Calculated properties

## La23Mg4Ni7 (space group P63mc)
r2SCAN results
enthalpy of formation: -0.18 eV/atom

## Ba2NbSbO6 (space group Pmmn)
r2SCAN results
enthalpy of formation: -2.70 eV/atom

## C16H36Cu2F12N6O4P2 (space group P-1)
r2SCAN+rVV10 results
enthalpy of formation: -0.77 eV/atom

## strontium tellurate (SrTeO4) (space group C2/c)
r2SCAN results
enthalpy of formation: -1.88 eV/atom

## SrMg3Cu (space group P21/m)
r2SCAN results
enthalpy of formation: -0.03 eV/atom

## AgTiS2 (space group R-3m)
r2SCAN results
enthalpy of formation: -1.06 eV/atom

## C9H15NO2 (space group P1)
r2SCAN+rVV10 results
enthalpy of formation: -0.28 eV/atom

## Cu7Zn4Ge (space group P-1)
r2SCAN results
enthalpy of formation: -0.04 eV/atom

## ScCr2B2 (space group I4/mmm)
r2SCAN results
enthalpy of formation: -0.42 eV/atom

## CaNi2(VO)2(PO4)4 (space group Pmc21)
r2SCAN+U results
enthalpy of formation: -2.37 eV/atom

## Y3Fe13B2 (space group P6/mmm)
r2SCAN results
enthalpy of formation: -0.11 eV/atom

## Ba4SeCl6 (space group Imm2)
r2SCAN+rVV10 results
enthalpy of formation: -2.86 eV/atom